formula, system, functional, remark, E_vac − E_VBM [eV]
ordered Sn0.25Ge0.75Se, freestanding sheet, PBE+SOC, doubtful, 4.41
ZrSSe, "sheet, -1.6% biaxial strain in its plane", HSE06@PBE, -, 6.04
BiSbSnTe4, "freestanding sheet, +3% uniaxial strain in its plane, at right angles to a shortest lattice vector, other dimensions held", DFT (LDA), -, 5.35
ordered W0.5Mo0.5Se2, freestanding sheet, DFT-r2SCAN, -, 5.45
BiSbSe3, sheet, rev-vdW-DF2, -, 5.80
ordered Hf0.75Zr0.25S0.25Se1.75, freestanding sheet, HSE03, -, 5.92
BiGeSbTe4, freestanding sheet, HSE06@PBE, doubtful, 5.23
Bi2GeTe4, "freestanding sheet, +2% biaxial strain in its plane", DFT-PBE, doubtful, 4.72
WTeSe, "sheet, +2.25% biaxial strain in its plane", HSE03, -, 5.13
ordered Hf0.5Ti0.5Se2, "freestanding sheet, +1% uniaxial strain along a shortest lattice vector", DFT-r2SCAN, -, 5.57
Br6CdGe, freestanding sheet, DFT (LDA), -, 6.83
Al3Se2S, sheet, DFT-r2SCAN, -, 6.13